* rutile WO2, (100) face, 7.4 Å film: DFT (LDA) specific surface energy 2.20 J m⁻²
* face-centered cubic Pd, (001) face, 7.9 Å film: SevenNet-0 (machine-learned potential) specific surface energy 1.27 J m⁻² [experimental value: Pd (fcc, Fm-3m): mean surface energy = 2.1 J/m²]
* B2 NiAl (Pm-3m, no. 221), (110) face, 8.2 Å film: DFT-r2SCAN (remark: doubtful: it includes the strain energy of another functional's geometry) specific surface energy 1.80 J m⁻²
* rutile HfO2, (100) face, 12.0 Å film: DFT-PBEsol specific surface energy 1.42 J m⁻²